Task: estimate the r²SCAN+rVV10 result for tetragonal K2Cu2TiS4 [P42/mcm].
Answer: volume 21 Å³/atom

Q: What does r²SCAN+rVV10 give for EuBiO3 [P4/nmm]?
A: The formation energy is -2.3 eV/atom.